Calculations on Ni2Ir3TaO12 (Cmmm, orthorhombic) with r²SCAN yield a density of 9.23 g/cm³, an energy above competing phases of 59 meV/atom, a cohesive energy of 5.37 eV/atom and a states at Fermi level of 0.24 per eV per atom.
With r²SCAN, we obtain for KSrBi2O6 (I-42m) a formation energy of -1.64 eV per atom.
With r2SCAN+U, we obtain for Pb8Ti8O23 (Pm, monoclinic) a bulk modulus of 63 GPa.
With Boltzmann equation in PET-MAD, on a structure that the potential relaxed and DFT didn't, we obtain for K2LiP (R3m, rhombohedral) (temperature: 300) a mean lattice thermal conductivity at 300 K by the Boltzmann equation in a learned potential of 1.43 W/(m K), a lattice thermal conductivity in its best direction at 300 K by the Boltzmann equation in a learned potential of 1.61 W/(m K), a lattice thermal conductivity in its worst direction at 300 K by the Boltzmann equation in a learned potential of 1.07 W/(m K), a ratio of the best direction's lattice thermal conductivity to the worst's at 300 K by the Boltzmann equation in a learned potential of 1.51, a mean lattice thermal conductivity with one isotope of each element at 300 K by the Boltzmann equation in a learned potential of 1.44 W/(m K) and a mean width of the phonons, as a share of their frequency, at 300 K by the Boltzmann equation in a learned potential of 5.64 %.